Computed values

Formula & System & Theory & Transition-state energy relative to the gas-phase reactant [eV] & Transition-state destabilization relative to the clean surface, both energies referenced to the gas (positive = less stable) [eV] \\
\hline
the reaction Mo((CH3)3CN)2(N(CH3)2)2* → Mo(CH3C(CH2)(CH3)N)((CH3)3CN)(N(CH3)2)2* + H* on Mo(110) precovered with 11.4 Si per nm² & 1.75 nm² cell & RPBE//rev-vdW-DF2 & 2.57 & 2.06 \\